With r²SCAN+rVV10, we obtain for Cl4KNaZn in P2_1/m a mean net atomic charge of K from Bader analysis of 0.87 e, a mean net atomic charge of Na from Bader analysis of 0.89 e, a mean net atomic charge of Zn from Bader analysis of 1.15 e and a mean net atomic charge of Cl from Bader analysis of -0.73 e.
Calculations on CuO2RbTl2 in Pnnm with r²SCAN with spin–orbit coupling yield a valence-band spin splitting of 0.00 meV, a valence-band linear Rashba/Dresselhaus spin-splitting coefficient of 0.00 eV Å, a conduction-electron spin splitting of 0.00 meV and a spin-splitting coefficient α for conduction electrons of 0.00 eV Å.
Calculations on Al4Ge2LaRu in P4/mmm with r2SCAN yield a C_abs/V of a small sphere in water (400–700 nm) of 13 μm²/μm³ and a C_abs/V of a small sphere in water (700–1350 nm) of 4.3 μm²/μm³.
Calculations on Li3PuS4 in P2/c with r2SCAN yield a conduction-band effective mass of 6.90 m0.